Simulation summary

According to rVV10, a tantalum substitutional on niobium in Zr3NbTe8 [No. 166] (1 out of 4) has a density of states within about 0.4 eV of the Fermi energy of 0.489 states/eV per atom.
According to r2SCAN+SOC, the WPt2Ge3 (010) surface [No. 26] (film 9.3 angstroms in thickness) (remark: doubtful: it includes the strain energy of another functional's geometry) has a surface energy γ of 2.14 J m-2.
According to PBEsol, a vanadium substitutional on cobalt in CsCl-type cobalt monosilicide [No. 221] (1 out of 16) has a density of states within about 0.4 eV of the Fermi energy of 0.639 states/eV per atom, a spin polarisation near the Fermi level of -24.12 %, a total spin moment per cell of 6.778 μB and a largest atomic spin magnetic moment of 0.786 μB.
At the r2SCAN+D3(BJ) level, ZrTaNbMoS8 [Pmm2] shows a bulk elastic modulus of 51 GPa.